DFT results

With LDA, we obtain for RbKTl2Br4 (space group P2/m) a bulk modulus K of 22 GPa.
Calculations on Sc4InSiC2 (space group P-6m2) with PBEsol yield a bulk modulus K of 99 GPa.
With r²SCAN, we obtain for LuAu<sub>5</sub> (space group No. 216) a bulk modulus K of 137 GPa.
Calculations on Cs4SnPb3Sb4 (space group P3m1) with PBEsol yield a bulk modulus K of 21 GPa.
Calculations on BaMoBiO<sub>6</sub> (space group No. 149) with PBEsol yield a bulk modulus K of 74 GPa.
Calculations on FeNi<sub>5</sub> (space group No. 65) with PBEsol yield a bulk modulus K of 227 GPa.
Calculations on ordered Mg<sub>0.2</sub>Cd<sub>0.8</sub>Se<sub>0.6</sub>S<sub>0.4</sub> (space group No. 5) with PET-OMAD-S+D3(BJ) (machine-learned potential) yield a bulk modulus K of 58 GPa.
Calculations on GaAl<sub>2</sub>In<sub>2</sub>BAs<sub>6</sub> (space group No. 8) with PBEsol yield a bulk modulus K of 70 GPa.
Calculations on BaAs<sub>2</sub>Bi (space group No. 12) with PET-OMAD-S (machine-learned potential) yield a bulk modulus K of 29 GPa.
Calculations on Ca<sub>4</sub>N<sub>2</sub>HI (space group No. 166) with PET-OMat-S (machine-learned potential) yield a bulk modulus K of 50 GPa.
With PBEsol, we obtain for V2Ni3Pd (space group Pmm2) a bulk modulus K of 231 GPa.
With PBEsol, we obtain for ordered CdSn<sub>0.5</sub>Si<sub>0.5</sub>Bi<sub>2</sub> (space group No. 121) a bulk modulus K of 39 GPa.
With PET-OMat-S (machine-learned potential), we obtain for Nb<sub>5</sub>VC<sub>6</sub> (space group No. 164) a bulk modulus K of 286 GPa.
Calculations on W<sub>4</sub>TiC<sub>5</sub> (space group No. 187) with PBEsol yield a bulk modulus K of 363 GPa.
With MACE-MPA-0 (machine-learned potential), we obtain for VRuCu<sub>2</sub> (space group No. 123) a bulk modulus K of 185 GPa.
With PBEsol, we obtain for Mg<sub>3</sub>NBi (space group No. 221) a bulk modulus K of 78 GPa.
Calculations on CsScSeTe (space group No. 160) with PBEsol yield a bulk modulus K of 37 GPa.
Calculations on CsCl-type cesium iodide with PBEsol yield a bulk modulus K of 13 GPa. Experiment gives it a bulk modulus of 12.47 GPa (CsCl structure, Murnaghan fit to 45 kbar, piston displacement compression).
With SevenNet-l3i5 (machine-learned potential), we obtain for Ca<sub>2</sub>Zr<sub>2</sub>PbGeO<sub>10</sub> (space group No. 1) a bulk modulus K of 103 GPa.
With PBEsol, we obtain for ordered MgIn<sub>1.5</sub>Al<sub>0.5</sub>O<sub>4</sub> (space group No. 166) a bulk modulus K of 148 GPa.
Calculations on strontium aluminate (space group No. 62) with rigid-ion Morse (force field) yield a bulk modulus K of 140 GPa.
Calculations on GeBiSe<sub>3</sub> (space group No. 162) with rVV10 yield a bulk modulus K of 29 GPa.
With PET-OMat-S (machine-learned potential), we obtain for La<sub>2</sub>AuSi<sub>3</sub> (space group No. 187) a bulk modulus K of 83 GPa.
With PBEsol, we obtain for As<sub>2</sub>SO<sub>6</sub> (space group No. 15) a bulk modulus K of 17 GPa.
Calculations on ordered Hg<sub>0.25</sub>Zn<sub>0.75</sub>S<sub>0.5</sub>Se<sub>0.5</sub> (space group No. 35) with MACE-MPA-0 (machine-learned potential) yield a bulk modulus K of 57 GPa.
With rVV10, we obtain for SnHgSe<sub>2</sub> (space group No. 186) a bulk modulus K of 23 GPa.
Calculations on BaMgSi<sub>3</sub> (space group No. 119) with PET-OMAD-S (machine-learned potential) (remark: doubtful: it relaxed to a cell whose proportions differ from the given one's by over 8%) yield a bulk modulus K of 53 GPa.
Calculations on HfMoPt4 (space group Pmmm) with PET-MAD-S 1.6 (machine-learned potential) yield a bulk modulus K of 216 GPa.
Calculations on TlHI<sub>2</sub> (space group No. 15) with LDA yield a bulk modulus K of 16 GPa.
With PBEsol, we obtain for ordered Hg<sub>0.6</sub>Zn<sub>0.4</sub>Se<sub>0.4</sub>Te<sub>0.6</sub> (space group No. 44) a bulk modulus K of 49 GPa.
Calculations on Ti4Pt3Cu (space group Pmmm) with EAM (force field) yield a bulk modulus K of 152 GPa.
With PBEsol, we obtain for Tl2PbI3Cl (space group Cm) a bulk modulus K of 11 GPa.